| Compound | Symmetry | Case | Functional | Result |
|---|---|---|---|---|
| Ge2Si | C2/m | biaxially strained by +0.5% in the (001) plane | GFN1-xTB (tight binding) | total energy per atom referenced to zero strain 0.464 meV per atom; mean in-plane stress σ∥ (positive = tensile) 0.630 GPa |
| 2H-aluminum phosphide | - | [11-20]–[0001] shear strain: +3.38% | MACE-MPA-0 (machine-learned potential) | total energy per atom referenced to zero strain 2.691 meV per atom; shearing stress 1.222 GPa |
| Fe2CoNiB2 | Pma2 | biaxially strained by +0.5% in the (001) plane | PET-OMat-S (machine-learned potential) | total energy per atom referenced to zero strain 0.495 meV per atom; mean in-plane stress σ∥ (positive = tensile) 1.777 GPa |
| Sn2GeSe6 | P-31m | biaxially strained by -1.2% in the (0001) plane | r2SCAN+D3(BJ) | total energy per atom referenced to zero strain 3.386 meV per atom; mean in-plane stress σ∥ (positive = tensile) -1.809 GPa |